Within r²SCAN on HSE06 geometries, a Zn–vacancy defect pair (Zn_Al–V_Al) in wurtzite AlN (charge 0, spin 1, about Cs symmetry, nucleus: Al with 4 N at 1.84 to 1.89 Å, 1.89 Å from the atom with the most spin, mean of 2 alike) (remark: the ground state is unsure; may be spin-contaminated; the isotropic part lacks core polarization) is found to have a ²⁷Al isotropic hyperfine coupling constant of -14.6 MHz and a ²⁷Al anisotropic hyperfine constant b (A∥ = a + 2b) of 0.49 MHz.